Within PET-OMat-S (machine-learned potential), Cu₂W [I4/mmm] is found to have a cell volume per atom of 13.3 Å³ per atom. Within r²SCAN, Cd3Zn2Te5 [R3m] (+1.5% uniaxial strain along [11-20]) (remark: without LO-TO splitting) is found to have a top zone-centre optical mode of 185 cm⁻¹. Within HSE06, B19 MoRh [Pmma] (+2.4% uniaxial strain along [010]) is found to have an electronic density of states near the Fermi level (within about 0.2 eV) of 0.614 states/eV per atom, a mean Fermi speed of 6.024 10⁵ m/s and a σ (uniaxial, tension positive) of 10.56 GPa. HgAcO₆I [P312] (ε_biax = +1.5% in the (0001) plane) was studied in HSE06, where its calculated electronic band gap equals 2.97 eV.